formula; system; method; remark; ¹⁷O quadrupole coupling C_Q (eQV_zz/h) [MHz]
amorphous InGaZnO4 with a low mass density of 5.53 g cm⁻³; "O atom (bonded to 3 Ga; 2.66 Å from the defect) at an O vacancy holding one H (charge +1; as H on metal; the missing O was bonded to 1 Ga and 3 Zn; nearest metals Ga at 1.9 Å, Zn at 2.1 Å, Zn at 2.7 Å, Zn at 3.3 Å and Zn at 3.4 Å)"; HSE06 on r2SCAN geometries; "such values missed their lab check; a learned potential made the glass"; 5.09